{"compound": "bare amorphous InGaZnO4", "system": "surface In atom (bonded to 4 O; 1.1 Å below the surface's top heavy atom)", "method": "r²SCAN ΔSCF on r²SCAN+rVV10 geometries", "remark": "its lab check passed, but had no case like this; one small patch, and a learned potential made the glass", "In 3d5/2 core-level shift with respect to the substrate line [eV]": -0.16, "initial-state In 3d5/2 chemical shift referenced to the substrate signal [eV]": -0.35, "In 3d5/2 final-state shift vs. the substrate line [eV]": 0.19}
{"compound": "pristine InP (110) facet", "system": "surface In atom (bonded to 3 P, and to O of the adsorbate; 0.5 Å below the adsorbate-free surface's top heavy atom) beside intact adsorbed acetylacetone (enol), coverage 0.68 × 10¹⁴ cm⁻²", "method": "HSE06 ΔSCF on r²SCAN+rVV10 geometries", "remark": "its lab check passed, but had no case like this", "In 3d5/2 core-level shift with respect to the substrate line [eV]": 0.17}
{"compound": "fluorinated (111) surface of cubic bixbyite In2O3 with 3.4 bridging F atoms per nm²", "system": "surface In atom (bonded to 5 O; 1.2 Å below the surface's top heavy atom; one of 3 alike)", "method": "HSE06 ΔSCF on r²SCAN+rVV10 geometries", "remark": "its lab check passed, but had no case like this", "In 3d5/2 core-level shift with respect to the substrate line [eV]": 0.17}
{"compound": "silicon (100) surface (2×1) whose dimers each carry one hydrogen atom and one NH2 group, with all the groups on the same side of the row", "system": "In atom (bonded to 3 C, and to N of the surface) of intact adsorbed InMe3, coverage 0.85 × 10¹⁴ cm⁻²", "method": "HSE06 ΔSCF on r²SCAN+rVV10 geometries", "remark": "not checked against measurements", "binding-energy shift ΔEB of the In 3d5/2 peak from In with 3 C neighbours in trimethylindium vapour [eV]": -2.67}
{"compound": "pristine RuAl (110) facet", "system": "In atom (in CH3In; bonded to C, and to 2 Ru and 2 Al of the surface) of reacted InMe3 (split into CH3In (on Al and Ru) and 2 × CH3 (on Al and Ru)), coverage 1.00 × 10¹⁴ cm⁻²", "method": "RPBE ΔSCF on r²SCAN+rVV10 geometries", "remark": "not checked against measurements; other products may be lower", "core-level In 3d5/2 binding-energy shift (relative to In bonded to 3 C in gaseous InMe3, after adding the adsorbate-free surface's work function) [eV]": -2.02}